Simulation summary

compound; case; method; remark; ligand uptake energy (negative = exothermic) [eV]
HfF₄(100) facet; reaction HfH2* + F* + SiH4(g) → HfH3* + SiH3F(g) at a top Hf atom (originally bonded to 6 F), A = 1.52 nm² per surface cell; RPBE//r2SCAN+rVV10; not checked against measurements; 0.82